Crystal, Space group, Case, Functional, Remark, Result
bare 4H-SiC(11-20), -, "C atom (in C2H6ClSi; bonded to 3 H and Si; one of 2 alike) of reacted SiMe3Cl (split into C2H6ClSi (on C and Si) and CH3 (on Si)), coverage 0.93 per nm²", PBEsol ΔSCF on r2SCAN+rVV10 geometries, not checked against measurements; other products may be lower, C 1s core-electron binding energy shift (ΔCEBE) from the C site with 3 H and one Si as bonded neighbours in an isolated SiMe3Cl molecule -0.23 eV
gas-phase dissociation SiMe3(hfac) → SiMe3 + hfac, -, hfac: hexafluoroacetylacetonato, r2SCAN-D4//ωB97X-D3(BJ), not checked against measurements, dissociation energy at 0 K 4.35 eV
bare (-111) surface of monoclinic HfO2, -, "F atom (in F4Ta; bonded to Ta, and to Hf of the surface; F-Ta 2.00 Å, F-surface Hf 2.20 Å) of reacted TaF5 (split into F4Ta (on Hf and O) and F (on Hf)), coverage 0.76 per nm²", HSE06 ΔSCF on r2SCAN+rVV10 geometries, "its lab check passed, but had no case like this; other products may be lower", "F 1s core ionization energy (relative to the vacuum level of the surface with no adsorbate, calibrated using one experimental peak) 690.71 eV"
pristine amorphous Al2O3 surface, -, "ligand transfer O* + COF2 → O-COF* + F*, which hands F to a top Al atom (originally bonded to 3 O), 1.11 nm² cell", ωB97M-V//r2SCAN+rVV10, not checked against measurements; a higher saddle may lie on the way; one patch of a glass that a learned potential made; the saddle covers only a later part of the step; the saddle covers only part of the step, backward reaction barrier 1.17 eV
the aqueous cleavage of the Al-O bond of Al(OH)2(H2O)-OAl(OH)2(H2O) (a cluster model of Al2O3) by H2O2 (keeping its O-O bond), -, "3 further explicit waters, etchant at 1 mol/L, a path on which the metal first binds the new group", DLPNO-CCSD(T)/CBS//B3LYP-D4 plus ωB97M-V/SMD solvation, "this method missed its lab check; includes the metal's uptake of water; the metal may hold too few waters; forms with a further bridge, which can be much lower, were left out", "ΔG of the reactant complex vs. separated reactants (25 °C) -10.1 kJ/mol; relative Gibbs energy ΔG of INT2 (bond uncleaved, incoming non-water group bound to the metal, 25 °C, separated reactants as zero) -1.9 kJ/mol; ΔG‡ for Al-O cleavage with H transfer via TS3 measured from the separated reactants at 25 °C 46.0 kJ/mol"
gas-phase abstraction Ru(Me-amd)2(CO)2 + CH3 → Ru(CH3NC(CH2)NCH3)(Me-amd)(CO)2 + CH4, -, "Me-amd: N,N'-dimethylacetamidinate", ωB97X-D3(BJ), -, "activation entropy ΔS‡ at 298 K and 1 bar for the doublet pathway from isolated reactants -134.1 J/(mol K); ΔZPE‡ (doublet, relative to separated reactants) -2.5 kJ/mol"
adsorbed CH3C(CH3)NCCH3 on θ-CuAl2(101) with mixed Al/Cu termination, -, -, rev-vdW-DF2, this method missed its lab check, "formation energy E_f with respect to gaseous CH4, NH3 and H2 4.56 eV"
CaMgSi2O6 glass, -, "reaction Ca-O + HF → Ca-F + H-O of one molecule with one Ca-O bond, mean over 2 typical bonds", rev-vdW-DF2 on r2SCAN+rVV10 geometries, "barely checked against measurements; a learned potential made the glass; probably about 0.2 eV too low, to judge by coupled cluster on molecules; the search is unsure in glasses with a metal; many such bonds gave no path; the molecule may have easier ways to react; at some sites the attacked bond doesn't fully break", energy of the activated complex relative to the free gas and the bare glass 0.27 eV
bare Ru(0001), -, "band of the skeletal bend at Ru bonded to C and 9 Ru (mixed with the skeletal bend at CH2 bonded to C and three Ru; antisymmetric Ru-C stretch of CH2 bonded to C and three Ru; one mode per cell) at the reacting site before the step Et* → CH2=CH2* + H* (earlier: Et is adsorbed alone), 1.0 nm² cell", rev-vdW-DF2, not checked against measurements, IR intensity per cell from the dynamic dipole normal to the surface 0.0 km/mol
"InGaZnO4 (amorphous, quench rate = 3 K/ps)", -, "O atom (bonded to 2 In, 1 Ga and 1 Zn; 3.94 Å from the defect) at an O vacancy with one H 4.4 Å away (charge +1; as H on metal; the missing O was bonded to 2 Ga and 1 Zn; the metals nearest to the vacant site are Ga at 1.8 Å, Ga at 2.0 Å, Zn at 2.7 Å, Zn at 2.9 Å and Zn at 3.2 Å)", r²SCAN, "such values missed their lab check; a learned potential made the glass; the sign means little, as η is near 1", ¹⁷O NMR quadrupolar coupling parameter C_Q 2.42 MHz; electric-field-gradient (EFG) asymmetry η 0.97
the reaction Si2H6* → SiH3SiH2* + H* on Ni/Si-terminated NiSi(111) precovered with 1.7 CH2CHCH2 per nm², -, 1.16 nm² cell, harmonic transition-state theory on optB88-vdW//rev-vdW-DF2, the same calculation in rev-vdW-DF2 missed its lab check on clean surfaces' barriers, "log10 of the reverse rate coefficient in s⁻¹ per surface site at 300 °C, for unit coverages of the reacting species 1.4; log10 of the reactive sticking probability at 300 °C, assuming no blocking by the layer -0.8"
V_Si near the interface of Hf0.5Zr0.5O2-capped SiO2 on Si(001), -, "7.2 Å into the Si from interface 1, the upper (001) face of Si against SiO2, at a site bonded to 4 Si", HSE, one site in one model; a nearby site is lower; a lower state of another sort isn't counted; this method missed its lab check, vertical charge transition level above the Si VBM (charge +1 → 0) 0.43 eV; reorganisation energy released in charge state 0 after vertical charge transition from +1 0.19 eV; mass-weighted displacement ΔQ between charge states +1 and 0 6.3 amu^½ Å
(CH3)3CNH2 coadsorbed with acac on Ir(111) (acac preadsorbed at 3.1 nm⁻²), -, "1.61 nm² cell, acac: acetylacetonate", optB88-vdW//rev-vdW-DF2, "the same calculation in rev-vdW-DF2 missed its lab check on clean surfaces; the layer rearranges into a higher form than its reference, and a lower one may exist; the layer has a lower arrangement that the search missed; the search may have missed a lower arrangement of the layer", binding energy to the surface (negative if bound) -0.44 eV
the reaction SiHCl3* → SiHCl2* + Cl* on Si-terminated MnP-type RhSi(011) (axes b < a < c) precovered with 3.8 CH2CHCH2 per nm², -, 1.58 nm² cell, harmonic transition-state theory on rev-vdW-DF2, "this method missed its lab check on clean surfaces' barriers; the layer has a lower arrangement that the search missed; the layer rearranges into a higher form than its reference, and a lower one may exist; any barrier to entering the layer is left out; the saddle is mainly another motion than the bond's breaking; may be too fast, as any rise to the separated fragments isn't counted; further bonds break past the saddle", "log10 of the reactive sticking probability at 300 °C, assuming no blocking by the layer -5.1"
GaN, -, "beryllium interstitial next to substitutional manganese on the gallium site, charge +1, spin 5/2, about Cs symmetry, nucleus: Ga with 4 N at 1.90 to 1.96 Å, 3.0 Å from the atom with the most spin, mean of 2 alike", HSE, the isotropic part lacks core polarization, principal value of A(⁶⁹Ga) closest to zero 6.44 MHz; middle principal value of A(⁶⁹Ga) by magnitude 7.36 MHz; principal value of A(⁶⁹Ga) with the greatest magnitude 9.19 MHz
"I adsorbed on clean TiN(100), coverage 8.4 nm⁻²", -, "removal of one surface atom as TiI4(g), 0.71 nm² cell", rev-vdW-DF2//r2SCAN+rVV10, not checked against measurements; an upper bound, "E_removal (easiest site found, any ligands from the surface) 3.28 eV"
hexagonal La2O3, P-3m1, "F on O's site next to Y on La's site, in its lowest form at each charge", HSE, not checked against measurements, "charge-state transition level (+1/-1) referenced to the VBM 5.01 eV; d(ET − EV)/dp, +1/-1 level 32 meV/GPa; d(EC − ET)/dp, +1/-1 level -27 meV/GPa"
a shorted capacitor of polar (Pca21) ZrO2 (001) between Ti-ended TiN(111) electrodes, -, "8 cation planes thick, rock-salt TiN strained to fit the film, abrupt single-domain model, polarization counted from cubic fluorite, with 1/2 H added for each outermost cation at its top interface, polarized away from the top interface", RPBE on r2SCAN+rVV10 geometries, "not checked against measurements; a band edge is near the Fermi level in r2SCAN+rVV10, so carriers may spill into the film; electrons in the film probably pin an interface's barrier; a band edge is near the Fermi level in r2SCAN+rVV10, so carriers may spill into the film in the reference capacitor; electrons in the film probably pin an interface's barrier in the reference capacitor", top-interface n-type SBH change from its stoichiometric value -0.10 eV
"H-covered Nb(110) at a coverage of 3.3 H atoms/nm², starting from the clean surface", -, "reaction H(g) → H(surface), 0.92 nm² cell", r2SCAN+rVV10, this method missed its lab check, mean ΔE_rxn from zero up to this coverage -3.43 eV
MoN, Pnma, "C_i migration, at rest C takes a site of N and pushes that atom out", PBEsol on rescaled r2SCAN geometries, not checked against measurements; a lower path may have been missed; reaching this path from the most stable site may cost more, migration energy Em within the (100) plane excluding ZPE 3.39 eV; migration energy Em within the (100) plane including r2SCAN ZPE 3.37 eV
monoclinic ZrO2, P21/c, "Rh on Zr's site, charge 0, spin 1/2, about C1 symmetry, nucleus: O with 1 Rh at 2.08 Å and 3 Zr at 2.18 to 2.30 Å, 2.08 Å from the atom with the most spin", PBEsol on HSE06 geometries, -, ¹⁷O A_iso -4.46 MHz; A_dip(¹⁷O) (A∥ = A_iso + 2A_dip) -6.59 MHz; ¹⁷O CQ -3.48 MHz; atomic spin population (Voronoi partitioning) 0.039 electrons
MgSiO3 glass, -, "reaction Mg-O + HCl → Mg-Cl + H-O of one molecule with one Mg-O bond, lowest found in a search over such bonds", PBE0-D3(BJ) on r2SCAN+rVV10 geometries, the same calculation in r2SCAN+rVV10 missed its lab check on reaction energies; a learned potential made the glass; the search is unsure in glasses with a metal; the attacked bond doesn't fully break, energy of the product minus that of the free molecule plus the empty glass -1.73 eV
rutile GeO2, -, "substitutional nitrogen on the oxygen site next to substitutional aluminum on the germanium site, charge +1, spin 1/2, about C1 symmetry, nucleus: Ge with 5 O at 1.84 to 1.92 Å and 1 N at 1.94 Å, 1.94 Å from the atom with the most spin", r2SCAN on HSE06 geometries, this charge is never the stable one; the isotropic part lacks core polarization, ⁷³Ge Fermi contact hyperfine interaction 14.6 MHz; ⁷³Ge dipolar hyperfine constant T (A∥ = a_iso + 2T) 0.46 MHz
"Hf(NEtMe)4 adsorbed on hydroxylated bixbyite In2O3(111), with 3.4 bridging OH per nm²", -, "coverage 0.56 per nm², reacted: HfC12H33N4 (with H from the surface, on O)", rev-vdW-DF2//r2SCAN+rVV10, not checked against measurements; other products may be lower, "reaction energy for chemisorption from the gas, with reaction at the surface (negative = exothermic) -1.74 eV"